DFT results

At the PET-MAD-S 1.6 (machine-learned potential) level, Be4 Hg1 Se1 Te4 (Cm) (at 4.5 GPa) shows a volume per atom of 21.9 Å^3/atom.